Computed values

formula, symmetry, theory, mean density of states in a window of roughly ±0.2 eV centred on EF [states/eV per atom]
In-Ga-Bi compound In3GaBi4, "I-42m, tetragonal", PBEsol, 0.275